Computed values

Q: What does GFN1-xTB (tight binding) give for Ti3S5Se in R3 (remark: doubtful: it relaxed to a cell whose proportions differ from the given one's by over 8%; without LO-TO splitting)?
A: The top optical phonon is 315 cm⁻¹.